Ir(acac)3 adsorbed on Ir(211) precovered with 1.1 acac per nm², 1.82 nm² cell, acac: acetylacetonate / rev-vdW-DF2 / shortest C-Ir distance (adsorbate C, surface Ir) 2.15 Å / shortest O-Ir distance (adsorbate O, surface Ir) 2.08 Å / longest C–C bond in the adsorbed species 1.51 Å / d_max(Ir-O) within the adsorbate 2.04 Å / d_max(C-O) within the adsorbate 1.41 Å